Simulation summary

- pristine Pt(111), ordered monolayer of the amine C4H11N (R-NH2 → RNH2*, R = butyl), 4.28 molecules/nm², 2 per cell: optB88-vdW on rev-vdW-DF2 geometries (remark: not checked against measurements; noisy by about 0.05 eV) substrate workfunction (WF) before SAM deposition 5.99 eV